Calculated properties

evGW@r2SCAN run on SiC2N4 (Pn-3m) (remark: doubtful: the step to a band edge, which was taken from another method's bands, may not hold here) finished: calculated band-gap energy = 7.01 eV
HSE06 hybrid DFT run on Pd₈AgTe₂(1 0 0) slab (C2/m), 13.8 Å thick layer finished: calculated band-gap energy = 0.00 eV
DFT-LDA run on dizirconium silicide (Zr₂Si) (I4/mmm), (1 0 0) surface, 9.7 Å thick layer finished: calculated band-gap energy = 0.00 eV; vs expt.: bulk Zr2Si (tetragonal, I4/mcm): band gap = 0 eV (metallic, no gap)
vdW-DF-C09 run on TiZn₃ (P6₃/mmc) finished: calculated band-gap energy = 0.00 eV
HISS run on Cd2GeSe4 (I-42m) finished: calculated band-gap energy = 2.68 eV
DFT-LDA run on In3AlSb4 (C2/m), (100) surface, 21.0 Å film finished: calculated band-gap energy = 0.00 eV
BLYP run on TiMnO₄ (I4̄m2) finished: calculated band-gap energy = 0.47 eV
r2SCAN meta-GGA run on vanadium monoxide (VO) (P4/nmm) finished: calculated band-gap energy = 0.00 eV
HSE06 hybrid DFT run on VWSn(1 0 1) slab (I4/mmm), 9.4 Å thick layer finished: calculated band-gap energy = 0.00 eV
HSE06 hybrid DFT run on nickel metasilicate (NiSiO₃) (C2/c) finished: calculated band-gap energy = 4.74 eV
HSE06 hybrid DFT run on In₂Al₂BAs₅(112̄0) slab (R3m), 8.0 Å thick layer finished: calculated band-gap energy = 1.61 eV
HSE06 hybrid DFT run on Cu₂Si(101̄0) slab (P6̄2m), 21.9 Å thick layer finished: calculated band-gap energy = 0.00 eV